Calculated properties

Task: estimate the PET-OMAD-S (machine-learned potential) result for CsCl-type CsBr (Pm-3m) (at 4 GPa).
Answer: shear modulus (VRH average) 17.37 GPa, modulus of elasticity (Hill average) 44.66 GPa, stiffness matrix element C11 50.92 GPa, stiffness matrix element C12 26.57 GPa, stiffness matrix element C44 22.04 GPa and VRH Poisson's ratio 0.285
When CsBr (CsCl structure, Pm-3m) at ambient pressure is measured, the C44 is 7.5 GPa (single crystal, 298 K, adiabatic, ultrasonic) and the Poisson's ratio is 0.259 (300 K, Hill average of single-crystal constants, ultrasonic pulse). When CsBr (CsCl type, Pm-3m) at ambient pressure is measured, the C11 is 30.63 GPa (single crystal, 298 K) and the C12 is 8.4 GPa (single crystal, 298 K). When CsBr (Pm-3m) at ambient pressure is measured, the Young's modulus is 22.3 GPa (polycrystal, 300 K, Hill average computed from single-crystal elastic constants). When CsBr (cubic, Pm-3m) at ambient pressure is measured, the shear modulus is 8.8 GPa (polycrystal, 293 K).

Q: What does PET-OMAD-S (machine-learned potential) give for CdTe (Cmc21)?
A: The shear modulus (VRH average) is 13.02 GPa, the modulus of elasticity (Hill average) is 35.27 GPa, the maximum phonon frequency at Γ (simulation cell) is 148.7 cm⁻¹, the VRH Poisson's ratio is 0.355, the aggregate compressional wave velocity VP is 3.152 km s⁻¹ and the S-wave velocity of the polycrystalline material is 1.496 km s⁻¹.
When CdTe (F-43m) is measured, the shear modulus is 14.2 GPa and the Young's modulus is 35.9 GPa (ceramic, 298 K, hot pressed). When CdTe (zincblende, F-43m) is measured, the Poisson's ratio is 0.41, the longitudinal speed of sound is 3.4 km/s (300 K) and the transverse speed of sound is 1.7 km/s (300 K).

Task: estimate the PET-OMAD-S (machine-learned potential) result for TaW3 intermetallic (Cmmm).
Answer: shear modulus (VRH average) 97.64 GPa, modulus of elasticity (Hill average) 260.6 GPa, VRH Poisson's ratio 0.334, aggregate compressional wave velocity VP 4.561 km s⁻¹, S-wave velocity of the polycrystalline material 2.275 km s⁻¹ and Debye temperature (elastic) 300.9 K

Q: What does PET-OMAD-S (machine-learned potential) give for LiIr intermetallic (P-6m2)?
A: The shear modulus (VRH average) is 62.79 GPa, the modulus of elasticity (Hill average) is 165.1 GPa, the stiffness matrix element C11 is 379.4 GPa, the stiffness matrix element C12 is 203.3 GPa, the stiffness matrix element C13 is 26.45 GPa and the stiffness matrix element C33 is 205.7 GPa.